DFT results

| crystal | symmetry | functional | remark | result |
|---|---|---|---|---|
| Zr₂TiAu | P4/mmm, #123 | HISS | - | density of electronic states g(E) within roughly 0.2 eV on either side of the Fermi level 0.531 states/eV per atom; Fermi velocity averaged over the Fermi surface 3.275 10⁵ m/s; G_Hill 61.97 GPa; E_Hill 159.5 GPa; elastic tensor component C11 203.7 GPa; elastic tensor component C12 62.04 GPa |
| HfNb₂Mn₃ | P4/mmm, #123 | GGA-PBEsol | without LO-TO splitting | highest phonon wavenumber at q = 0 (without LO–TO splitting) 299 cm^-1 |